With DD-PBE0 on HSE06 geometries, we obtain for the Cu_Zn–Li_Zn complex in wurtzite zinc monoxide (charge 0, spin 1, about Cs symmetry, nucleus: Zn with 4 O at 1.96 to 2.01 Å, 3.3 Å from the atom with the most spin, mean of 2 alike) a quadrupole coupling constant of ⁶⁷Zn of 8.70 MHz and a Voronoi atomic spin population ρ of 0.001 electrons.